Calculated properties

According to r2SCAN+D4, the (001) face of Cu₂In (Cmcm) (4.3 Å thick) (remark: doubtful) has an electronic density of states near the Fermi level (within about 0.2 eV) of 0.452 states/eV per atom.

At the HSE06 hybrid DFT level, the (112̄0) face of Ga₅N₂P₂Sb (R3m) (5.5 Å thick) (remark: doubtful: this k-mesh is coarse for a metal) shows an ionization energy of 4.90 eV.

At the HSE06 hybrid DFT level, the (001) surface of NiWO4 (P21/c) (7.5 Å film) shows a magnetic moment per atom of 0.33 μB per atom.

At the MS-B86bl level, Pt substituting for Pd in NbPdSi (Pnma) (1 in 8) (remark: doubtful: it includes the strain energy of another functional's geometry) shows a substitution energy of -0.41 eV.